DFT results

We ran PBEsol on antisite disorder in ruthenium aluminide (RuAl) in Pm-3m (S_LRO = 0.51, versus 1 for the ordered crystal and 0 for random site occupancy) and found that its typical spacing from one aluminum atom to the closest other aluminum atom is 2.64 angstrom, its typical distance d(Al–Ru) to the closest Ru atom is 2.51 angstrom and its typical spacing from one ruthenium atom to the closest other ruthenium atom is 2.62 angstrom. We ran PBEsol on antisite disorder in Ni5Al3 in Cmmm (S_LRO = 0.00, versus 1 for the ordered crystal and 0 for random site occupancy) (remark: a cell changed shape, which a film might not allow) and found that its typical spacing from one aluminum atom to the closest other aluminum atom is 2.59 angstrom, its typical distance d(Al–Ni) to the closest Ni atom is 2.40 angstrom and its typical spacing from one nickel atom to the closest other nickel atom is 2.47 angstrom. We ran PBEsol on randomly placed Al atoms on Ta sites in tantalum carbide (TaC) in Fm-3m (concentration 6% on the tantalum sublattice, 2.9 per 100 sites overall) and found that its typical spacing from one aluminum atom to the closest other aluminum atom is 4.68 angstrom, its typical distance d(Al–Ta) to the closest Ta atom is 3.11 angstrom, its typical distance d(Al–C) to the closest C atom is 2.16 angstrom, its typical spacing from one tantalum atom to the closest other tantalum atom is 3.12 angstrom, its typical distance d(Ta–C) to the closest C atom is 2.21 angstrom and its typical spacing from one carbon atom to the closest other carbon atom is 3.12 angstrom. When antisite disorder in PdAl in P213 (S_LRO = 0.75, versus 1 for the ordered crystal and 0 for random site occupancy) is calculated with PBEsol, the typical spacing from one aluminum atom to the closest other aluminum atom is 2.76 angstrom, the typical distance d(Al–Pd) to the closest Pd atom is 2.50 angstrom and the typical spacing from one palladium atom to the closest other palladium atom is 2.78 angstrom. We ran PBEsol on randomly placed Al vacancies in OsAl in Pm-3m (concentration 12% on the aluminum sublattice, 6.1 per 100 sites overall) and found that its typical spacing from one aluminum atom to the closest other aluminum atom is 2.86 angstrom, its typical distance d(Al–Os) to the closest Os atom is 2.54 angstrom and its typical spacing from one osmium atom to the closest other osmium atom is 2.82 angstrom. When randomly placed Al atoms on Ti sites in titanium (Ti) in P63/mmc (concentration of 12.0 per 100 host sites) is calculated with PBEsol, the typical spacing from one aluminum atom to the closest other aluminum atom is 2.83 angstrom, the typical distance d(Al–Ti) to the closest Ti atom is 2.79 angstrom and the typical spacing from one titanium atom to the closest other titanium atom is 2.80 angstrom. We ran PBEsol on randomly placed Al atoms on Ta sites in tantalum nitride (TaN) in Fm-3m (concentration 24% on the tantalum sublattice, 12.0 per 100 sites overall) (remark: the perfect host distorts too) and found that its typical spacing from one aluminum atom to the closest other aluminum atom is 2.91 angstrom, its typical distance d(Al–Ta) to the closest Ta atom is 3.03 angstrom, its typical distance d(Al–N) to the closest N atom is 1.97 angstrom, its typical spacing from one tantalum atom to the closest other tantalum atom is 2.85 angstrom, its typical distance d(Ta–N) to the closest N atom is 2.14 angstrom and its typical spacing from one nitrogen atom to the closest other nitrogen atom is 2.80 angstrom. When randomly placed Mo vacancies in Mo3Al in Pm-3n (concentration 16% on the molybdenum sublattice, 12.0 per 100 sites overall) is calculated with PBEsol, the typical spacing from one aluminum atom to the closest other aluminum atom is 4.03 angstrom, the typical distance d(Al–Mo) to the closest Mo atom is 2.65 angstrom and the typical spacing from one molybdenum atom to the closest other molybdenum atom is 2.43 angstrom.